| Formula | Space group | Theory | Result |
|---|---|---|---|
| SmCuOTe | P4/nmm | r2SCAN shifted to the HSE06 gap | static refractive index n(0) 2.79; high-frequency dielectric constant ε_∞ 7.79; refractive index at 589 nm 3.05; double refraction at long wavelengths 0.054; refractive-index anisotropy at 589 nm 0.087; direct-transition absorption onset at α = 1 × 10⁴ cm⁻¹ 2.78 eV |
| ScHfSnC | P-3m1 | DFT (r2SCAN) | Sc-site V_zz 1.81 ×10²¹ V/m²; asymmetry parameter of the electric field gradient at Sc 0.00; absolute value of the nuclear quadrupole coupling constant of scandium 9.60 MHz; max. NQR freq. (Sc) 2.06 MHz; Hf-site V_zz 6.33 ×10²¹ V/m²; asymmetry parameter of the electric field gradient at Hf 0.00 |